DFT results

compound	space group	functional	result
Cu₄IBr₂Cl	Pm	r2SCAN+rVV10	bulk modulus 52 GPa
MgMoN₂	P6₃/mmc	r2SCAN	formation energy -1.07 eV/atom
FeO₂H	Pnnm	a study of an altermagnet's splitting in HSE06 (with r2SCAN's k-mesh correction)	mean altermagnetic splitting in HSE06 0.100 eV
NaOH·2H₂O	Cm	r2SCAN+rVV10	density 1.52 g/cm³; energy above competing phases 27 meV/atom; cohesive energy 3.57 eV/atom
RaCa₂Cl₆	P-31m	r2SCAN+rVV10	net magnetic moment 0.00 μB/atom
La₂Co₄Ge₃Sb	P4mm	r2SCAN	formation energy -0.52 eV/atom
PtSe₂Br₆	P-1	r2SCAN+rVV10	formation energy -0.26 eV/atom
NbBr₂Cl₃	P6₃/mmc	optB86b-vdW	formation energy -1.18 eV/atom